Simulation summary

compound & system & method & remark & result \\
\hline
an O vacancy in amorphous Ga-Zn oxide (Ga:Zn = 1:5) & 150-atom sample no. 2 & DD-PBE0 + transition-state theory with r2SCAN prefactors & a learned potential made the glass; not checked against measurements & log10 D (cm²/s) at 100 °C, q = +2 -25.0; log10 D (cm²/s) at 200 °C, q = +2 -19.9; log10 D (cm²/s) at 300 °C, q = +2 -16.6; log10 D (cm²/s) at 400 °C, q = +2 -14.3 \\
interstitial hydrogen in amorphous indium zinc oxide (In:Zn = 1:1) & structure 6, 162 atoms per cell & r2SCAN + transition-state theory & a learned potential made the glass; the activation energy is too high, to judge by measurements & log10 D (cm²/s) at 100 °C, q = +1 -16.4; log10 D (cm²/s) at 200 °C, q = +1 -13.5; log10 D (cm²/s) at 300 °C, q = +1 -11.6; log10 D (cm²/s) at 400 °C, q = +1 -10.3 \\
an O vacancy in amorphous In-Ga-Zn oxide (In:Ga:Zn = 1:3:6) & 154-atom sample no. 6 & HSE06 + transition-state theory with r2SCAN prefactors & a learned potential made the glass; not checked against measurements; corrected for the glass's own relaxation & log10 D (cm²/s) at 100 °C, q = +2 -21.0; log10 D (cm²/s) at 200 °C, q = +2 -17.3; log10 D (cm²/s) at 300 °C, q = +2 -14.9; log10 D (cm²/s) at 400 °C, q = +2 -13.2 \\
an O vacancy in amorphous Ga-Zn oxide (Ga:Zn = 1:1) & 162-atom sample no. 3 & HSE06 (relaxed in HSE06) + transition-state theory with r2SCAN prefactors & a learned potential made the glass; not checked against measurements & log10 D (cm²/s) at 100 °C, q = +2 -21.3; log10 D (cm²/s) at 200 °C, q = +2 -16.7; log10 D (cm²/s) at 300 °C, q = +2 -13.8; log10 D (cm²/s) at 400 °C, q = +2 -11.7 \\
V_O in amorphous In-Zn-O (In:Zn = 5:1 at. ratio) & structure 7, 174 atoms per cell & HSE06 + transition-state theory with r2SCAN prefactors & a learned potential made the glass; not checked against measurements; the highest saddle's energy is only estimated; corrected for the glass's own relaxation & log10 D (cm²/s) at 100 °C, q = +2 -13.9; log10 D (cm²/s) at 200 °C, q = +2 -11.2; log10 D (cm²/s) at 300 °C, q = +2 -9.4; log10 D (cm²/s) at 400 °C, q = +2 -8.2 \\
O vacancy in low-density a-InGaZnO4 (density 5.53 g/cm³) & structure 5, 168 atoms per cell & DD-PBE0 + transition-state theory with r2SCAN prefactors & a learned potential made the glass; not checked against measurements; corrected for the glass's own relaxation & trap-limited defect diffusivity at 100 °C as log10(D in cm²/s), EF at the CBM, trapping in charge state 0 -30.8; trap-limited defect diffusivity at 200 °C as log10(D in cm²/s), EF at the CBM, trapping in charge state 0 -24.3; trap-limited defect diffusivity at 300 °C as log10(D in cm²/s), EF at the CBM, trapping in charge state 0 -20.0; trap-limited defect diffusivity at 400 °C as log10(D in cm²/s), EF at the CBM, trapping in charge state 0 -17.0 \\
V_O in amorphous In-Zn-O (In:Zn = 2:1 at. ratio) & structure 2, 168 atoms per cell & HSE06 + transition-state theory with r2SCAN prefactors & a learned potential made the glass; not checked against measurements & log10 D (cm²/s) at 100 °C, q = +2 -15.1; log10 D (cm²/s) at 200 °C, q = +2 -12.1; log10 D (cm²/s) at 300 °C, q = +2 -10.2; log10 D (cm²/s) at 400 °C, q = +2 -8.9 \\
interstitial H in amorphous In-Ga oxide (In:Ga = 3:1) & 180-atom sample no. 5 & HSE06 + transition-state theory with r2SCAN prefactors & a learned potential made the glass; the activation energy is too high, to judge by measurements & log10 D (cm²/s) at 100 °C, q = +1 -22.3; log10 D (cm²/s) at 200 °C, q = +1 -17.8; log10 D (cm²/s) at 300 °C, q = +1 -14.9; log10 D (cm²/s) at 400 °C, q = +1 -12.9 \\
V_O in a-In-Ga-Zn-O (In:Ga:Zn = 5:1:3) & structure 2, 168 atoms per cell & HSE06 (relaxed in HSE06) + transition-state theory with r2SCAN prefactors & a learned potential made the glass; not checked against measurements; the highest saddle's energy is only estimated; corrected for the glass's own relaxation & log10 D (cm²/s) at 100 °C, q = +2 -18.0; log10 D (cm²/s) at 200 °C, q = +2 -14.6; log10 D (cm²/s) at 300 °C, q = +2 -12.4; log10 D (cm²/s) at 400 °C, q = +2 -10.9 \\
V_O in a-In-Ga-Zn-O (In:Ga:Zn = 2:1:1) & structure 3, 171 atoms per cell & HISS + transition-state theory with r2SCAN prefactors & a learned potential made the glass; not checked against measurements; the highest saddle's energy is only estimated & log10 D (cm²/s) at 100 °C, q = +2 -20.0; log10 D (cm²/s) at 200 °C, q = +2 -15.7; log10 D (cm²/s) at 300 °C, q = +2 -12.9; log10 D (cm²/s) at 400 °C, q = +2 -11.0 \\
oxygen vacancy in amorphous Ga2O3 & structure 7, 180 atoms per cell & DD-PBE0 + transition-state theory with r2SCAN prefactors & a learned potential made the glass; not checked against measurements; corrected for the glass's own relaxation & trap-limited defect diffusivity at 100 °C as log10(D in cm²/s), EF at the CBM, trapping in charge state 0 -43.0; trap-limited defect diffusivity at 200 °C as log10(D in cm²/s), EF at the CBM, trapping in charge state 0 -33.9; trap-limited defect diffusivity at 300 °C as log10(D in cm²/s), EF at the CBM, trapping in charge state 0 -28.0; trap-limited defect diffusivity at 400 °C as log10(D in cm²/s), EF at the CBM, trapping in charge state 0 -23.9 \\
V_O in amorphous Ga-Zn-O (Ga:Zn = 5:1 at. ratio) & average over samples & HSE06 (relaxed in HSE06) + transition-state theory with r2SCAN prefactors & a learned potential made the glass; not checked against measurements & log10 D (cm²/s) at 100 °C, q = +2 -23.3; log10 D (cm²/s) at 200 °C, q = +2 -18.7; log10 D (cm²/s) at 300 °C, q = +2 -15.6; log10 D (cm²/s) at 400 °C, q = +2 -13.5 \\
interstitial hydrogen in amorphous indium zinc oxide (In:Zn = 1:2) & structure 1, 156 atoms per cell & HSE06 (relaxed in HSE06) + transition-state theory with r2SCAN prefactors & a learned potential made the glass; the activation energy is too high, to judge by measurements & log10 D (cm²/s) at 100 °C, q = +1 -16.5; log10 D (cm²/s) at 200 °C, q = +1 -13.3; log10 D (cm²/s) at 300 °C, q = +1 -11.2; log10 D (cm²/s) at 400 °C, q = +1 -9.8 \\
interstitial hydrogen in amorphous indium gallium oxide (In:Ga = 1:5) & structure 5, 180 atoms per cell & HSE06 + transition-state theory with r2SCAN prefactors & a learned potential made the glass; the activation energy is too high, to judge by measurements & trap-limited defect diffusivity at 100 °C as log10(D in cm²/s), EF at the CBM, trapping in charge state -1 -17.5; trap-limited defect diffusivity at 200 °C as log10(D in cm²/s), EF at the CBM, trapping in charge state -1 -14.1; trap-limited defect diffusivity at 300 °C as log10(D in cm²/s), EF at the CBM, trapping in charge state -1 -11.9; trap-limited defect diffusivity at 400 °C as log10(D in cm²/s), EF at the CBM, trapping in charge state -1 -10.4 \\
V_O in a-In-Ga-Zn-O (In:Ga:Zn = 2:1:3) & structure 5, 162 atoms per cell & HSE06 + transition-state theory with r2SCAN prefactors & a learned potential made the glass; not checked against measurements & trap-limited defect diffusivity at 100 °C as log10(D in cm²/s), EF at the CBM, trapping in charge state 0 -20.9; trap-limited defect diffusivity at 200 °C as log10(D in cm²/s), EF at the CBM, trapping in charge state 0 -17.0; trap-limited defect diffusivity at 300 °C as log10(D in cm²/s), EF at the CBM, trapping in charge state 0 -14.5; trap-limited defect diffusivity at 400 °C as log10(D in cm²/s), EF at the CBM, trapping in charge state 0 -12.6 \\
V_O in amorphous In-Zn-O (In:Zn = 1:3 at. ratio) & structure 5, 153 atoms per cell & HISS + transition-state theory with r2SCAN prefactors & a learned potential made the glass; not checked against measurements & log10 D (cm²/s) at 100 °C, q = +2 -22.4; log10 D (cm²/s) at 200 °C, q = +2 -17.3; log10 D (cm²/s) at 300 °C, q = +2 -14.0; log10 D (cm²/s) at 400 °C, q = +2 -11.6 \\
interstitial H in a non-crystalline In-Ga-Zn mixed oxide (In:Ga:Zn = 3:1:2 by moles of metal) & structure 3, 168 atoms per cell & HISS + transition-state theory with r2SCAN prefactors & a learned potential made the glass; the activation energy is too high, to judge by measurements; corrected for the glass's own relaxation & log10 D (cm²/s) at 100 °C, q = +1 -20.6; log10 D (cm²/s) at 200 °C, q = +1 -16.6; log10 D (cm²/s) at 300 °C, q = +1 -13.9; log10 D (cm²/s) at 400 °C, q = +1 -12.0 \\
interstitial H in amorphous Ga-Zn oxide (Ga:Zn = 1:2) & 156-atom sample no. 1 & HSE06 (relaxed in HSE06) + transition-state theory with r2SCAN prefactors & a learned potential made the glass; the activation energy is too high, to judge by measurements & trap-limited defect diffusivity at 100 °C as log10(D in cm²/s), EF at the CBM, trapping in charge state -1 -18.2; trap-limited defect diffusivity at 200 °C as log10(D in cm²/s), EF at the CBM, trapping in charge state -1 -14.8; trap-limited defect diffusivity at 300 °C as log10(D in cm²/s), EF at the CBM, trapping in charge state -1 -12.5; trap-limited defect diffusivity at 400 °C as log10(D in cm²/s), EF at the CBM, trapping in charge state -1 -11.0 \\
V_O in a-In-Ga-Zn-O (In:Ga:Zn = 4:1:1) & average over samples & HISS + transition-state theory with r2SCAN prefactors & a learned potential made the glass; not checked against measurements & trap-limited defect diffusivity at 100 °C as log10(D in cm²/s), EF at the CBM, trapping in charge state 0 -22.5; trap-limited defect diffusivity at 200 °C as log10(D in cm²/s), EF at the CBM, trapping in charge state 0 -18.0; trap-limited defect diffusivity at 300 °C as log10(D in cm²/s), EF at the CBM, trapping in charge state 0 -15.0; trap-limited defect diffusivity at 400 °C as log10(D in cm²/s), EF at the CBM, trapping in charge state 0 -12.9 \\
V_O in amorphous In-Ga-O (In:Ga = 1:2 at. ratio) & average over samples & HSE06 (relaxed in HSE06) + transition-state theory with r2SCAN prefactors & a learned potential made the glass; not checked against measurements & log10 D (cm²/s) at 100 °C, q = +2 -21.0; log10 D (cm²/s) at 200 °C, q = +2 -16.7; log10 D (cm²/s) at 300 °C, q = +2 -14.0; log10 D (cm²/s) at 400 °C, q = +2 -12.1 \\
V_O in a-In-Ga-Zn-O (In:Ga:Zn = 1:1:4) & structure 3, 156 atoms per cell & HSE06 + transition-state theory with r2SCAN prefactors & a learned potential made the glass; not checked against measurements; the highest saddle's energy is only estimated & trap-limited defect diffusivity at 100 °C as log10(D in cm²/s), EF at the CBM, trapping in charge state 0 -20.8; trap-limited defect diffusivity at 200 °C as log10(D in cm²/s), EF at the CBM, trapping in charge state 0 -16.7; trap-limited defect diffusivity at 300 °C as log10(D in cm²/s), EF at the CBM, trapping in charge state 0 -14.1; trap-limited defect diffusivity at 400 °C as log10(D in cm²/s), EF at the CBM, trapping in charge state 0 -12.2 \\
an O vacancy in amorphous In-Ga-Zn oxide (In:Ga:Zn = 4:2:3) & 168-atom sample no. 6 & DD-PBE0 + transition-state theory with r2SCAN prefactors & a learned potential made the glass; not checked against measurements; corrected for the glass's own relaxation & trap-limited defect diffusivity at 100 °C as log10(D in cm²/s), EF at the CBM, trapping in charge state 0 -21.3; trap-limited defect diffusivity at 200 °C as log10(D in cm²/s), EF at the CBM, trapping in charge state 0 -16.8; trap-limited defect diffusivity at 300 °C as log10(D in cm²/s), EF at the CBM, trapping in charge state 0 -13.9; trap-limited defect diffusivity at 400 °C as log10(D in cm²/s), EF at the CBM, trapping in charge state 0 -11.9 \\
interstitial H in a non-crystalline In-Ga-Zn mixed oxide (In:Ga:Zn = 3:2:1 by moles of metal) & structure 7, 174 atoms per cell & DD-PBE0 + transition-state theory with r2SCAN prefactors & a learned potential made the glass; the activation energy is too high, to judge by measurements & log10 D (cm²/s) at 100 °C, q = +1 -19.3; log10 D (cm²/s) at 200 °C, q = +1 -15.3; log10 D (cm²/s) at 300 °C, q = +1 -12.8; log10 D (cm²/s) at 400 °C, q = +1 -11.0 \\
V_O in amorphous In-Ga-O (In:Ga = 2:1 at. ratio) & structure 3, 180 atoms per cell & DD-PBE0 + transition-state theory with r2SCAN prefactors & a learned potential made the glass; not checked against measurements & trap-limited defect diffusivity at 200 °C as log10(D in cm²/s), EF at the CBM, trapping in charge state 0 -14.0; trap-limited defect diffusivity at 300 °C as log10(D in cm²/s), EF at the CBM, trapping in charge state 0 -11.6; trap-limited defect diffusivity at 400 °C as log10(D in cm²/s), EF at the CBM, trapping in charge state 0 -9.9 \\